- MgGe2I6 [C2/m]: vdW-DF2 hole mass (harmonic mean over directions) 0.904 m_e
- EuMg₂Sb₂ [P-3m1, no. 164], neutral Krᵢ center, 30-atom simulation cell, with respect to the elemental phases: HSE (remark: doubtful: it includes the strain energy of another functional's geometry) formation energy 3.6 eV
- (1 0 0)-oriented MnSb₂Sr surface [P4/nmm, no. 129], 6.5 Å thick layer: GGA-PBEsol (remark: not the ground state) mean distance to the nearest neighbour 2.857 Å, distance between the film's outermost nuclei 4.837 Å, shortest distance between two atoms 2.504 Å
- chalcopyrite CdGeP2 [I-42d], V substituting for Ge, 1 in 8: BEEF-vdW net spin moment of the cell 0.999 μB, largest spin moment on one atom 0.992 μB
- Pt [Fm-3m]: LDA density of states within about 0.2 eV of the Fermi level 1.835 states/eV per atom, mean Fermi velocity 4.224 10⁵ m/s
- BaSn5Te6 [C2/m]: SevenNet-0 (machine-learned potential) formation energy -0.6 eV per atom
- At₆LaLi₃ [C2, no. 5], neutral V_{Li} center (site 3 of 3), 30-atom simulation cell, with respect to the elemental phases: r²SCAN+D4 (remark: doubtful: it includes the strain energy of another functional's geometry) formation energy 3.1 eV
- (1 0 0)-oriented B₂CoMo₂ surface [Immm, no. 71], 7.9 Å thick layer: MACE-MPA-0 (machine-learned potential) (remark: doubtful: the cells may differ in a second way, such as a distortion that only some of them made, so their differences needn't come from the stated change) surface energy 3.8 J/m²
- thortveitite-type lutetium pyrosilicate, Ta_{Lu} center, 25% Ta-doped: r²SCAN net spin moment of the cell 2 μB, largest spin moment on one atom 1.038 μB
- HfS₈TiZr₂, neutral V_{S} center (site 8 of 8) in a sheet, 36-site supercell: GGA-PBEsol (remark: doubtful) net spin moment of the cell 0.438 μB, largest spin moment on one atom 0.064 μB
- (1 0 0)-oriented Cu₂MgMnS₄ surface [I-42m, no. 121], 10.6 Å thick layer: r²SCAN mean distance to the nearest neighbour 2.243 Å, distance between the film's outermost nuclei 10.91 Å, shortest distance between two atoms 2.113 Å
- (0 0 1)-oriented pyrite-type N₂Si surface, 6.7 Å thick layer: TASK calculated band gap 4.6 eV
- HfZr5N5 [P-1], Sn substituting for Zr (site 3 of 3), 1 in 15: GGA-PBEsol density of states within about 0.4 eV of the Fermi level 0.383 states/eV per atom
- Ba₃NiO₄ [R-3c, no. 167], Ir_{Ni} center, substituted fraction x = 1/4: GGA-PBEsol largest spin moment on one atom 1.189 μB
- alpha-NbPd₃, Zr_{Pd} center (site 1 of 2), substituted fraction x = 1/27: GGA-PBEsol substitution energy 0.5 eV
- Al₂Co₃GaMn₃Ta₃ [Imm2, no. 44]: r²SCAN volume 13 Å³ per atom